DFT results

* berlinite-type GaPO4, (0001) biaxial strain, ε = +2%: RPBE (remark: doubtful) hole mass (harmonic mean over directions) 5.023 m_e
* monoclinic NbCl2Br2 [Cm]: PBE+D3(BJ) (remark: doubtful) hole mass (harmonic mean over directions) 8.486 m_e
* rhombohedral ordered Ge2.5Si0.5N4 [R-3m]: PBE hole mass (harmonic mean over directions) 0.763 m_e
* YGaN2 [P3m1]: PBE+D2 (remark: doubtful) hole mass (harmonic mean over directions) 1.667 m_e
* NaAuC2N2 [R-3], at 2.5 GPa: r²SCAN (remark: doubtful) hole mass (harmonic mean over directions) 0.278 m_e
* Mg3ZnO4 [R-3m], -3% biaxial strain in the (0001) plane: PBE hole mass (harmonic mean over directions) 1.105 m_e, energy relative to the unstrained cell 21.42 meV/atom, mean in-plane stress, positive in tension -12.14 GPa
* hexagonal ordered InSe0.5S0.5 [P6_3mc]: PBE+D3 hole mass (harmonic mean over directions) 0.204 m_e
* tetragonal BaSrTi2O6 [P4/mmm], (110) biaxial strain, ε = -0.5%: GLLB-SC (remark: doubtful) hole mass (harmonic mean over directions) 1.295 m_e
* rhombohedral CdHgZn3S5 [R3m], under biaxial strain of +1.6% in the (0001) plane, other dimensions fixed: PBEsol hole mass (harmonic mean over directions) 0.317 m_e, energy relative to the unstrained cell 4.574 meV/atom, mean in-plane stress, positive in tension 2.281 GPa
* rhombohedral K4ZnAsP [R3m]: PBE (remark: doubtful) hole mass (harmonic mean over directions) 2.286 m_e
* YLuTa2O8 [C2], +2.4% biaxial strain in the (001) plane, other dimensions held: r²SCAN hole mass (harmonic mean over directions) 1.833 m_e, mean in-plane stress, positive in tension 7.496 GPa
* realgar (AsS) [P21/c], +5.4% shear strain between [010] and [001]: LDA hole mass (harmonic mean over directions) 1.191 m_e
* tetragonal Pb2SnTiO6 [P4mm]: PBEsol hole mass (harmonic mean over directions) 0.656 m_e
* tetragonal CaIn2Te4 [I-4]: PBEsol hole mass (harmonic mean over directions) 0.968 m_e, shear modulus (Hill average) 6.26 GPa, Young's modulus (Hill average) 16.77 GPa, elastic constant C11 52.27 GPa, elastic constant C12 16.69 GPa
* trigonal ordered In0.25Al0.75N [P3m1]: PBEsol hole mass (harmonic mean over directions) 0.736 m_e
* hexagonal AlB5N6 [P-62m], ε = -4.5% along [1-100], all other strain components zero: PBE+D3 hole mass (harmonic mean over directions) 1.103 m_e
* Sn3GeSi2N8 [Imm2], +3.38% shear strain between [001] and [010]: mBJ hole mass (harmonic mean over directions) 0.934 m_e
* YIn2N3 [P-3m1]: PBEsol (remark: doubtful) hole mass (harmonic mean over directions) 0.670 m_e
* monoclinic ordered W0.5Mo0.5O3 [Pm], (001) biaxial strain, ε = +3%: rVV10 (remark: doubtful) hole mass (harmonic mean over directions) 1.986 m_e, energy relative to the unstrained cell 17.23 meV/atom
* orthorhombic Mg2ZnO3 [Immm], under biaxial strain of +4.5% in the (001) plane, other dimensions fixed: PBEsol (remark: doubtful) hole mass (harmonic mean over directions) 2.916 m_e
* tetragonal Mg2TiO4, (001) biaxial strain, ε = -3%: LDA hole mass (harmonic mean over directions) 1.788 m_e, energy relative to the unstrained cell 12.97 meV/atom, mean in-plane stress, positive in tension -6.783 GPa
* trigonal ordered Cd0.5Zn0.5Te [P3m1]: PBEsol hole mass (harmonic mean over directions) 0.187 m_e
* Sr2HfGeO6 [Fm-3m]: WC (remark: doubtful) hole mass (harmonic mean over directions) 1.189 m_e
* trigonal WMoSSe3 [P3m1], (0001) biaxial strain, ε = +3%: GFN1-xTB (tight binding) hole mass (harmonic mean over directions) 0.715 m_e, energy relative to the unstrained cell 18.53 meV/atom, mean in-plane stress, positive in tension 5.038 GPa
* rhombohedral Bi2Te2Se [R3m], +1.6% axial strain in the [1-100] direction: rev-vdW-DF2 hole mass (harmonic mean over directions) 0.090 m_e
* Ca5ZnO6 [P-6m2]: r2SCAN+D4 hole mass (harmonic mean over directions) 3.540 m_e
* In2Al2P3As [R3m], -3.6% biaxial strain in the (0001) plane: RPBE hole mass (harmonic mean over directions) 0.253 m_e
* tetragonal BaSrHf2O6 [P4/mmm], ε = +2% along [010], all other strain components zero: PBE+D3(BJ)-ATM hole mass (harmonic mean over directions) 1.330 m_e, energy relative to the unstrained cell 5.055 meV/atom, uniaxial stress, positive in tension 5.532 GPa
* monoclinic ordered W0.25Mo0.75Se3 [Pm]: rVV10 hole mass (harmonic mean over directions) 0.442 m_e
* monoclinic ordered Mg0.25Zn0.75O [Pm], (010) biaxial strain, ε = +1.5%: r²SCAN hole mass (harmonic mean over directions) 0.766 m_e, energy relative to the unstrained cell 3.876 meV/atom, mean in-plane stress, positive in tension 3.577 GPa
* CdSn3O4, nanosheet, -1% in-plane uniaxial strain perpendicular to the shortest lattice vector: PBEsol (remark: doubtful) hole mass (harmonic mean over directions) 3.697 m_e
* monoclinic NiN6H12O4 [C2/m], +1.2% axial strain in the [010] direction: rev-vdW-DF2 (remark: doubtful) hole mass (harmonic mean over directions) 2.943 m_e